Within DFT-PBEsol, orthorhombic AuEu in Cmcm, #63 (+0.8% biaxial strain in the (001) plane) is found to have a D(E) averaged from about 0.2 eV below to about 0.2 eV above E_F of 2.277 states/eV per atom, an average band velocity magnitude at E_F of 1.440 10⁵ m/s, a spin polarisation near the Fermi level of 75.30 %, a largest on-site spin moment of 6.578 Bohr magnetons, an energy difference ΔE with respect to the unstrained lattice of 0.396 meV atom⁻¹ and an average in-plane stress (tensile positive) of 0.507 GPa.

Within DFT-PBEsol, tetragonal Hf₅Zn₃ in P4/mmm, #123 (-3% biaxial strain in the (001) plane) (remark: doubtful: the k-mesh, or the interpolation on it, may be too coarse) is found to have a D(E) averaged from about 0.2 eV below to about 0.2 eV above E_F of 0.677 states/eV per atom.

Sn2ZnBi2 in I4/mmm was studied in r²SCAN+SOC, where its D(E) averaged from about 0.2 eV below to about 0.2 eV above E_F equals 0.513 states/eV per atom.

Pd4Cu3Sn2 in C2/m (+1% biaxial strain in the (100) plane) was studied in DFT-PBEsol, where its D(E) averaged from about 0.2 eV below to about 0.2 eV above E_F equals 0.284 states/eV per atom, its energy difference ΔE with respect to the unstrained lattice equals 2.028 meV atom⁻¹ and its average in-plane stress (tensile positive) equals 2.266 GPa.

Within DFT-r2SCAN, Ag5Zn3 in Amm2 is found to have a D(E) averaged from about 0.2 eV below to about 0.2 eV above E_F of 0.260 states/eV per atom.

rhombohedral In₃Rh₄Sc in R3̄m, #166 was studied in DFT-r2SCAN, where its D(E) averaged from about 0.2 eV below to about 0.2 eV above E_F equals 0.485 states/eV per atom, its Voigt–Reuss–Hill shear modulus equals 59.87 GPa, its VRH Young's modulus equals 160.6 GPa, its elastic stiffness constant C11 equals 266.5 GPa, its elastic stiffness constant C12 equals 127.8 GPa and its elastic stiffness constant C13 equals 106.6 GPa.

Within optB88-vdW, Pd3Si4 in R-3m is found to have a D(E) averaged from about 0.2 eV below to about 0.2 eV above E_F of 0.344 states/eV per atom.

Fe2NiB3 in R32 (on the lattice of Fe2RuB3) was studied in DFT-r2SCAN, where its D(E) averaged from about 0.2 eV below to about 0.2 eV above E_F equals 0.409 states/eV per atom, its spin polarisation near the Fermi level equals 15.45 %, its Voigt–Reuss–Hill shear modulus equals 74.48 GPa, its VRH Young's modulus equals 195.7 GPa, its elastic stiffness constant C11 equals 214.4 GPa and its elastic stiffness constant C12 equals 129.1 GPa.

tetragonal CoFePd₆ in P4/mmm, #123 (-1.5% biaxial strain in the (001) plane) was studied in DFT-PBEsol, where its D(E) averaged from about 0.2 eV below to about 0.2 eV above E_F equals 1.305 states/eV per atom, its spin polarisation near the Fermi level equals -62.41 %, its largest on-site spin moment equals 3.184 Bohr magnetons, its magnetocrystalline anisotropy energy (MAE, easy axis positive) equals -0.006 meV atom⁻¹, its magneto-crystalline anisotropy energy (MAE) per volume (positive values favour an easy axis) equals -0.074 MJ/m³ and its orbital contribution to the magnetic moment of the most magnetic element equals 0.072 Bohr magnetons.

Within MS-B86bl, hexagonal AlPtZr in P6̄2m, #189 (-3% uniaxial strain along [1-100], other dimensions held) (remark: doubtful: the average over energy may be far from the value at the Fermi level itself, and can even change the other way) is found to have a D(E) averaged from about 0.2 eV below to about 0.2 eV above E_F of 0.648 states/eV per atom.

Within DFT (LDA), monoclinic Br₆MnRu in C2/m, #12 (-2.4% biaxial strain in the (010) plane, other dimensions held) is found to have a D(E) averaged from about 0.2 eV below to about 0.2 eV above E_F of 0.865 states/eV per atom, a spin polarisation near the Fermi level of -5.67 % and a largest on-site spin moment of 4.012 Bohr magnetons.

Within r²SCAN+D3(BJ), h-gallium monotelluride (at 6 GPa) is found to have a D(E) averaged from about 0.2 eV below to about 0.2 eV above E_F of 0.013 states/eV per atom.

orthorhombic CHfTa₂ in Cmmm, #65 (+2% uniaxial strain along [100]) was studied in DFT-r2SCAN, where its D(E) averaged from about 0.2 eV below to about 0.2 eV above E_F equals 0.482 states/eV per atom, its average band velocity magnitude at E_F equals 4.662 10⁵ m/s, its energy difference ΔE with respect to the unstrained lattice equals 5.905 meV atom⁻¹ and its σ (uniaxial, tension positive) equals 5.938 GPa.

tetragonal vanadium(IV) sulfide (VS₂) in P4₂/mnm, #136 was studied in DFT (LDA), where its D(E) averaged from about 0.2 eV below to about 0.2 eV above E_F equals 0.869 states/eV per atom.

Within DFT-PBEsol, tetragonal CdHgSe₂ in P4/mmm, #123 is found to have a D(E) averaged from about 0.2 eV below to about 0.2 eV above E_F of 0.341 states/eV per atom, an average band velocity magnitude at E_F of 6.161 10⁵ m/s, a Voigt–Reuss–Hill shear modulus of 26.83 GPa, a VRH Young's modulus of 71.57 GPa, an elastic stiffness constant C11 of 105.5 GPa and an elastic stiffness constant C12 of 59.53 GPa.

Within DFT-PBEsol, orthorhombic Pt₃Zr₂ in Cmcm, #63 is found to have a D(E) averaged from about 0.2 eV below to about 0.2 eV above E_F of 0.516 states/eV per atom.

WSTe in Aem2 (on the lattice of HfSTe) was studied in BEEF-vdW, where its D(E) averaged from about 0.2 eV below to about 0.2 eV above E_F equals 0.528 states/eV per atom.

Within DFT-r2SCAN, Ti2MnPt2CoAl2 in P-4m2 is found to have a D(E) averaged from about 0.2 eV below to about 0.2 eV above E_F of 0.220 states/eV per atom, a spin polarisation near the Fermi level of 41.04 % and a largest on-site spin moment of 1.633 Bohr magnetons.

monoclinic Au₅Ge in C2/m, #12 was studied in DFT-r2SCAN, where its D(E) averaged from about 0.2 eV below to about 0.2 eV above E_F equals 0.254 states/eV per atom.

Within DFT-PBEsol, trigonal C₅Sn₄W in P3m1, #156 is found to have a D(E) averaged from about 0.2 eV below to about 0.2 eV above E_F of 0.230 states/eV per atom.

tetragonal Mo₈Nb in I4/mmm, #139 (+1% biaxial strain in the (001) plane) was studied in HSEsol, where its D(E) averaged from about 0.2 eV below to about 0.2 eV above E_F equals 0.397 states/eV per atom, its energy difference ΔE with respect to the unstrained lattice equals 5.620 meV atom⁻¹ and its average in-plane stress (tensile positive) equals 5.811 GPa.

tetragonal AlCuNi₂ in P4/mmm, #123 was studied in LDA+SOC, where its D(E) averaged from about 0.2 eV below to about 0.2 eV above E_F equals 0.263 states/eV per atom.

β-dimolybdenum nitride (+0.8% uniaxial strain along [110]) was studied in DFT-PBEsol, where its D(E) averaged from about 0.2 eV below to about 0.2 eV above E_F equals 0.682 states/eV per atom, its energy difference ΔE with respect to the unstrained lattice equals 0.912 meV atom⁻¹ and its σ (uniaxial, tension positive) equals 3.195 GPa.

rhombohedral Rh₃Te₂ in R32, #155 was studied in mBEEF, where its D(E) averaged from about 0.2 eV below to about 0.2 eV above E_F equals 0.568 states/eV per atom.